Q: What does r2SCAN give for orthorhombic ZrTa2Tc2Os (#65)?
A: The ρ(300 K) is 4.8 μΩ cm.

Q: What does r2SCAN give for orthorhombic La2Ni2I (#40)?
A: The ρ(300 K) is 150.8 μΩ cm.

Task: estimate the PBEsol result for cubic Nb4C3 (#221).
Answer: ρ(300 K) 64.1 μΩ cm

Q: What does r2SCAN give for cubic WTc2Sn (#225)?
A: The ρ(300 K) is 24.1 μΩ cm.

Q: What does r2SCAN give for tetragonal YCuGa3 (#107)?
A: The ρ(300 K) is 18.2 μΩ cm.

Task: estimate the PBEsol result for orthorhombic NbPt2 (#71).
Answer: ρ(300 K) 11.1 μΩ cm

Task: estimate the PBEsol result for tetragonal CaN2 (#139).
Answer: ρ(300 K) 15.0 μΩ cm

Q: What does r2SCAN give for ScMgIr2 (Fm-3m)?
A: The ρ(300 K) is 3.5 μΩ cm.

Q: What does r2SCAN give for tetragonal BaAg2GeAs (#107)?
A: The ρ(300 K) is 24.3 μΩ cm.

Task: estimate the r2SCAN result for Zr6MoSb2 (P-62m).
Answer: ρ(300 K) 137.8 μΩ cm

Task: estimate the r2SCAN result for CrB-type SrGe (#63).
Answer: ρ(300 K) 36.5 μΩ cm

Q: What does r2SCAN give for Lu2RhPd (Fm-3m)?
A: The ρ(300 K) is 6.8 μΩ cm.

Task: estimate the r2SCAN result for orthorhombic Ba3Al2Ge2 (#71).
Answer: ρ(300 K) 100.8 μΩ cm

Task: estimate the r2SCAN result for Li3Ni2Si2 (R-3m).
Answer: ρ(300 K) 8.7 μΩ cm

Q: What does PBEsol give for tetragonal MgZr2ON2 (#139)?
A: The ρ(300 K) is 17.0 μΩ cm.

Q: What does r2SCAN give for CuTe (R-3m)?
A: The ρ(300 K) is 26.6 μΩ cm.

Task: estimate the PBEsol result for tetragonal MoSi2.
Answer: ρ(300 K) 14.5 μΩ cm
Experimentally, it has a resistivity of 22 μΩ cm (293 K).

Task: estimate the PBEsol result for CaLa3H8 (Pm-3m).
Answer: ρ(300 K) 25.8 μΩ cm

Task: estimate the r2SCAN result for Li5TiB4 (R-3m).
Answer: ρ(300 K) 11.0 μΩ cm

Q: What does r2SCAN give for tetragonal RhTh2N2 (#139)?
A: The ρ(300 K) is 14.7 μΩ cm.

Task: estimate the r2SCAN result for tetragonal PdAu2Cd (#123).
Answer: ρ(300 K) 4.3 μΩ cm

Q: What does PBEsol give for tetragonal YThP2 (#123)?
A: The ρ(300 K) is 13.3 μΩ cm.

Task: estimate the r2SCAN result for hexagonal ScBe2H (#187).
Answer: ρ(300 K) 15.9 μΩ cm

Task: estimate the r2SCAN result for trigonal Ti6CO2 (#162).
Answer: ρ(300 K) 120.5 μΩ cm

Q: What does r2SCAN give for cubic LiRh2Al (#225)?
A: The ρ(300 K) is 5.0 μΩ cm.

Task: estimate the r2SCAN result for LaAu2 (P6/mmm).
Answer: ρ(300 K) 32.2 μΩ cm

Q: What does r2SCAN give for trigonal Na3BaCaN (#156)?
A: The ρ(300 K) is 10.0 μΩ cm.

Q: What does PBEsol give for MgNiGe (P4/nmm)?
A: The ρ(300 K) is 15.4 μΩ cm.

Q: What does r2SCAN give for hexagonal YCu2In (#194)?
A: The ρ(300 K) is 25.3 μΩ cm.

Task: estimate the PBEsol result for hexagonal ThBeSi (#194).
Answer: ρ(300 K) 10.8 μΩ cm

Task: estimate the r2SCAN result for Zr5Pb3Se (P63/mcm).
Answer: ρ(300 K) 52.1 μΩ cm

Q: What does PBEsol give for hexagonal Mg3N (#194)?
A: The ρ(300 K) is 14.8 μΩ cm.